Simulation summary

In$_3$Ir(BO$_3$)$_4$ in P-1, element: O; GIPAW in r²SCAN-L, on the structure from r²SCAN; mean shift of ¹⁷O: 25 ppm; largest span of ¹⁷O's shielding: 280 ppm